| compound | system | method | remark | ⁶⁷Zn NMR quadrupolar coupling parameter C_Q [MHz] |
|---|---|---|---|---|
| InGaZnO4 in a low-density amorphous state at 5.53 g/cm³ | Zn atom (bonded to 4 O at 1.92 to 1.98 Å), defect-free, quenched sample 2 | HSE06 on r2SCAN geometries | such values missed their lab check; a learned potential made the glass | -5.4 |